Calculated properties

When Mn2RuPtP2 [Pmn21] is calculated with PBEsol, the bulk modulus is 204 GPa.
When substitutional phosphorus on the selenium site (site 3 of 3) in GeSSe3Sn [P3m1] (1 out of 12) is calculated with PBE+D3(BJ) (remark: doubtful), the substitution energy is 1.43 eV.